Computed values

Task: estimate the DFT-HSE06 result for VF3·2H2O (P21/c, monoclinic).
Answer: electronic permittivity 2.30, refractive index 1.52, birefringence 0.052, reflectance below the gap 0.042 and electronic polarisability 6.49 Å³ per formula unit

Q: What does r²SCAN and r²SCAN+rVV10 give for potassium thioarsenite (K3AsS3) (P213, cubic)?
A: The electronic permittivity is 3.48, the ionic permittivity is 4.31, the refractive index is 1.86, the birefringence is 0.000, the reflectance below the gap is 0.091 and the electronic polarisability is 21.7 Å³ per formula unit.

Task: estimate the DFT-r2SCAN result for InZrF5 (P21/c, monoclinic).
Answer: electronic permittivity 3.22, refractive index 1.80, birefringence 0.057, reflectance below the gap 0.081, electronic polarisability 10.8 Å³ per formula unit and highest polar longitudinal frequency 585 cm-1

Task: estimate the DFT-HSE06 result for KSrVO4 (Pnma).
Answer: electronic permittivity 3.07, refractive index 1.75, birefringence 0.016, reflectance below the gap 0.075 and electronic polarisability 10.5 Å³ per formula unit

Q: What does DFT-r2SCAN give for Sr2Sn3O8 (P63mc, hexagonal)?
A: The electronic permittivity is 3.40, the ionic permittivity is 5.38, the refractive index is 1.84, the birefringence is 0.164, the reflectance below the gap is 0.088 and the electronic polarisability is 21.4 Å³ per formula unit.

Task: estimate the r²SCAN and r²SCAN+rVV10 result for Ga2TeSe2 (I41md, tetragonal).
Answer: electronic permittivity 6.44, ionic permittivity 2.49, refractive index 2.54, birefringence 0.094, reflectance below the gap 0.189 and electronic polarisability 21.8 Å³ per formula unit

Q: What does DFT-HSE06 give for In3(PO4)2 (I-43d, cubic)?
A: The electronic permittivity is 3.58, the refractive index is 1.89, the birefringence is 0.000, the reflectance below the gap is 0.095 and the electronic polarisability is 19.2 Å³ per formula unit.

Q: What does r²SCAN and r²SCAN+rVV10 give for LaBiOS2 (P4/nmm) (remark: has imaginary modes)?
A: The electronic permittivity is 11.7, the refractive index is 3.42, the birefringence is 1.157, the reflectance below the gap is 0.299, the electronic polarisability is 21.2 Å³ per formula unit and the highest polar longitudinal frequency is 549 cm-1.

Q: What does DFT-HSE06 give for majindeite (Mg2Mo3O8)?
A: The electronic permittivity is 5.19, the refractive index is 2.28, the birefringence is 0.589, the reflectance below the gap is 0.152 and the electronic polarisability is 19.8 Å³ per formula unit.

Q: What does r²SCAN and PBEsol+U give for Ag4MnSb2S6 (P21/c)?
A: The electronic permittivity is 9.99, the ionic permittivity is 7.09, the refractive index is 3.16, the birefringence is 0.053, the reflectance below the gap is 0.270 and the electronic polarisability is 50.5 Å³ per formula unit.

Task: estimate the DFT-HSE06 result for TlSn2Br5 (I4/mcm).
Answer: electronic permittivity 5.48, refractive index 2.34, birefringence 0.203, reflectance below the gap 0.161 and electronic polarisability 35.0 Å³ per formula unit

Task: estimate the DFT-r2SCAN result for Rb2KScF6 (I4/m, tetragonal).
Answer: electronic permittivity 2.06, ionic permittivity 5.78, refractive index 1.44, birefringence 0.006, reflectance below the gap 0.032 and electronic polarisability 11.3 Å³ per formula unit